Calculated properties

r²SCAN predicts that MoTe2O7 (space group P21/c) has a rate of change of the band gap with pressure of -49.8 meV/GPa, a theoretical dE_g/d ln V of 1.31 eV, a theoretical slope of the minimum direct gap vs. ln(V/V$_{0}$) of 0.93 eV and a hydrostatic bulk modulus of 26.3 GPa.
r2SCAN+U gives CsMn4O8 (space group C2/m) a rate of change of the band gap with pressure of -11.6 meV/GPa, a theoretical dE_g/d ln V of 0.47 eV, a theoretical slope of the minimum direct gap vs. ln(V/V$_{0}$) of 0.68 eV, a d ln M/d ln V of 0.19 and a hydrostatic bulk modulus of 40.2 GPa.
r2SCAN+U predicts that Rb2CoO3 (space group Cmce) has a rate of change of the band gap with pressure of -9.7 meV/GPa, a theoretical dE_g/d ln V of 0.35 eV, a theoretical slope of the minimum direct gap vs. ln(V/V$_{0}$) of 0.33 eV, a d ln M/d ln V of 0.04 and a hydrostatic bulk modulus of 36.2 GPa.
r²SCAN predicts that AgScSnSeS$_{2}$ (space group Cmcm) has a rate of change of the band gap with pressure of -138 meV/GPa, a theoretical dE_g/d ln V of 5.00 eV, a theoretical slope of the minimum direct gap vs. ln(V/V$_{0}$) of 2.73 eV and a hydrostatic bulk modulus of 36.1 GPa.
r2SCAN+rVV10 gives TlYS2 (space group R-3m) a rate of change of the band gap with pressure of -14.3 meV/GPa, a theoretical dE_g/d ln V of 0.75 eV and a hydrostatic bulk modulus of 52.5 GPa.
r2SCAN+rVV10 predicts that Ca(ClO$_{2}$)$_{2}$ (space group Ccce) has a rate of change of the band gap with pressure of -61.6 meV/GPa, a theoretical dE_g/d ln V of 2.03 eV, a theoretical slope of the minimum direct gap vs. ln(V/V$_{0}$) of 2.13 eV and a hydrostatic bulk modulus of 32.9 GPa.
r2SCAN+rVV10 gives C7H8O2S (space group P-1) a rate of change of the band gap with pressure of -128 meV/GPa, a theoretical dE_g/d ln V of 1.69 eV, a theoretical slope of the minimum direct gap vs. ln(V/V$_{0}$) of 1.70 eV and a hydrostatic bulk modulus of 13.1 GPa.
r2SCAN+rVV10 gives GdH$_{2}$Br (space group R$\bar{3}$m) a rate of change of the band gap with pressure of -6.6 meV/GPa, a theoretical dE_g/d ln V of 0.21 eV, a theoretical slope of the minimum direct gap vs. ln(V/V$_{0}$) of -0.45 eV, a d ln M/d ln V of 0.01 and a hydrostatic bulk modulus of 32.7 GPa.